Calculated properties

| Compound | Case | Theory | Remark | Infrared intensity gained (per cell, as that of one line of the same height) [km/mol] |
|---|---|---|---|---|
| α-cristobalite SiO$_{2}$(101) with a single-silanol density of 4.9 nm⁻² | gain peak (mostly the C-H stretch of CH bonded to two C and Ru; the higher in wavenumber of 2 such) in the infrared difference spectrum (after less before, reacting groups only, field normal to the surface, 20 cm-1 line width) of the step O-H* + Ru(EtCp)(dmpd) → O-Ru(EtCp)* + Hdmpd (dmpd = 2,4-dimethylpentadienyl), computational cell 1.6 nm² in area | r2SCAN+rVV10 | not checked against measurements; the product may have lower forms | 1.2 |
| H-terminated Si(110) (one H per surface Si atom) | gain peak (mostly the antisymmetric deformation of CH3 bonded to Si) in the infrared difference spectrum (after less before, reacting groups only, field normal to the surface, 20 cm-1 line width) of the step Si-H* + SiMe3(NMe2) → Si-SiMe3* + HNMe2, computational cell 1.3 nm² in area | r2SCAN+rVV10 | not checked against measurements; this method's intensities are noisy on Si and Ge, and weak ones by twofold or more; the product may have lower forms | 3.1 |